Simulation summary

1. intermetallic NbRu2Pt [P4/mmm], Mo at the Nb position (MoNb), 1 out of 8: DFT (r2SCAN) cell parameter a 3.917 Å, lattice constant c 3.835 Å, average nearest-neighbor distance at the 12-coordinate dopant site 2.724 Å, ΔV/V (per-atom volumes) -0.382 %
2. 3C-SiC [F-43m], Cl at the C position (ClC), 1 out of 27: DFT (r2SCAN) cell parameter a 4.385 Å, average nearest-neighbor distance at the 4-coordinate dopant site 2.344 Å, ΔV/V (per-atom volumes) 1.975 %